First-principles data

compound & space group & case & functional & maximum first-shell Th–neighbour separation r_max [Å] & lattice strain perpendicular to the (010) planes [%] \\
\hline
monoclinic Rb2CaThO4 & P2/m & +2.4% (010) biaxial strain & r²SCAN & 2.384 & -1.115 \\